First-principles data

compound & space group & system & theory & density of states within about 0.4 eV of the Fermi level [states/eV per atom] \\
\hline
TlInBi2 & Pmma & Mg substituting for In, 25% Mg & RPBE & 0.498 \\
hafnium titanium selenide HfTi4Se10 & P-3m1, #164 & neutral vacant Ti site (Va(Ti)) (site 2 of 2), 45-site supercell & PBE+D3(BJ) & 0.405 \\